Calculations on EuSn$_2$I$_6$ in R$\bar{3}$m, #166 with r2SCAN+U yield an average europium spin moment with its induced spin polarisation included of 6.96 μ_B.
With r2SCAN+U, we obtain for KEuCuH$_4$ in P2$_1$/m, #11 an average europium spin moment with its induced spin polarisation included of 6.99 μ_B.
Calculations on LiRaVF6 in C2 with r2SCAN+U yield an average vanadium spin moment with its induced spin polarisation included of 2 μ_B.
Calculations on Cu$_2$FeScO$_4$ in P$\bar{3}$m1, #164 with r2SCAN+U yield an average iron spin moment with its induced spin polarisation included of 5 μ_B.
With r²SCAN, we obtain for RbNa4Ag3F12 in Im-3 an average silver spin moment with its induced spin polarisation included of 0.66 μ_B.
Calculations on CsMnBr3 in P63/mmc with r2SCAN+U+rVV10 yield an average manganese spin moment with its induced spin polarisation included of 5 μ_B.
With r2SCAN+U, we obtain for BaNiF$_4$ in Cmc2$_1$, #36 an average nickel spin moment with its induced spin polarisation included of 2 μ_B.
With r²SCAN, we obtain for Cr$_2$CoIr in P4/mmm, #123 an average chromium spin moment with its induced spin polarisation included of 2.55 μ_B and an average cobalt spin moment with its induced spin polarisation included of 1.25 μ_B.
Calculations on AuCrS₂ (gold chromium sulfide) in R3m with r²SCAN yield an average chromium spin moment with its induced spin polarisation included of 3 μ_B.
With r²SCAN, we obtain for thiospinel Co$_2$FeS$_4$ an average iron spin moment with its induced spin polarisation included of 3.67 μ_B.
Calculations on Ti$_4$NiAu in P4/mmm, #123 with r²SCAN (remark: With all its spins parallel, the crystal lies 1.7 meV per spin above this order in r2SCAN, which is far less than in the model. So its spins don't follow the model, and none of these values can be relied on) yield an average nickel spin moment with its induced spin polarisation included of 0.28 μ_B.
With r2SCAN+U+rVV10, we obtain for Mn$_2$F$_7$ in C2/c, #15 an average manganese spin moment with its induced spin polarisation included of 3.5 μ_B.
With r2SCAN+rVV10, we obtain for LiTlNbCl6 in P-31c an average niobium spin moment with its induced spin polarisation included of 1 μ_B.
With r²SCAN, we obtain for NaGdP$_2$S$_6$ in P$\bar{1}$, #2 an average gadolinium spin moment with its induced spin polarisation included of 7 μ_B.
With r²SCAN, we obtain for FeAl$_3$ in Cmcm, #63 (remark: With all its spins parallel, the crystal lies 17 meV per spin above this order in r2SCAN, which is far less than in the model. So its spins don't follow the model, and none of these values can be relied on) an average iron spin moment with its induced spin polarisation included of 0.63 μ_B.
With r²SCAN, we obtain for CaCo$_2$In$_5$ in Immm, #71 an average cobalt spin moment with its induced spin polarisation included of 0.90 μ_B.